DFT results

1. SrAg2S2 (space group I41/amd), -0.75% uniaxial strain along [100]: r2SCAN harmonic mean of the directional hole effective masses 0.503 m₀, strain energy 0.287 meV/atom, applied uniaxial stress (σ > 0 for tension) -0.451 GPa
2. TiZnCu (space group P6/mmm): PBEsol volume per atom 13.6 A^3/atom
3. CdMg3S3Se (space group Amm2, No. 38): r2SCAN ρ 3.103 g/cm³, mean nearest-neighbor separation 2.481 Å, cell length a 4.084 Å, unit cell dimension b 8.196 Å, cell parameter along the c axis 11.52 Å, mean bond length between the Mg site and its 4 nearest neighbours 2.482 Å
4. MgHfTe2 (space group P63/mmc): PBEsol lowest zone-centre optic mode frequency (negative when imaginary) 44.82 1/cm